{"formula": "Pd2NiSn", "sg": "No. 123", "xc": "MACE-MPA-0 (machine-learned potential)", "heat of formation [eV atom⁻¹]": -0.4}
{"formula": "Ca2PtO4", "sg": "No. 65", "xc": "PBEsol", "bulk elastic modulus [GPa]": 104}
{"formula": "Ti2PtSi2", "sg": "No. 127", "xc": "MS-B86bl", "average DOS within approximately ±0.2 eV of the Fermi level [states/eV per atom]": 0.595}
{"formula": "HfTi2C", "sg": "Cmmm", "xc": "PBEsol", "average DOS within approximately ±0.2 eV of the Fermi level [states/eV per atom]": 0.795, "⟨vF⟩ [10⁵ m/s]": 2.843, "G_VRH [GPa]": 72.40, "aggregate Young's modulus Y (VRH) [GPa]": 184.7, "ħω_p (directional average) [eV]": 3.849, "orientation-averaged ρλ product [10⁻¹⁶ Ω m²]": 11.68}
{"formula": "In3GaAl3P7", "sg": "No. 160", "xc": "HSE06", "calculated E_gap [eV]": 1.8}
{"formula": "KRbTl2O2", "sg": "No. 8", "case": "-0.8% biaxial strain in the (010) plane", "xc": "PBEsol", "static dielectric constant ε0": 10}
{"formula": "anticotunnite Mg2Ge", "xc": "LDA", "average DOS within approximately ±0.4 eV of the Fermi level [states/eV per atom]": 0.219}
{"formula": "MgNb2O5", "sg": "Cmcm", "xc": "PBEsol", "remark": "without LO-TO splitting", "highest phonon wavenumber at q = 0 (without LO–TO splitting) [cm-1]": 736}